Calculated properties

Crystal, Space group, System, Method, Density of electronic states g(E) within roughly 0.2 eV on either side of the Fermi level [states/eV per atom]
Lu3C2, P-3m1, same cell size and shape as Sc3C2, OFR2, 0.832
TiMoNiSi3, Amm2, -, DFT-LDA, 0.729
A15 PtV3, -, -, MS-PBEl, 1.355
SnAuSc, P63/mmc, -, HSEsol, 0.315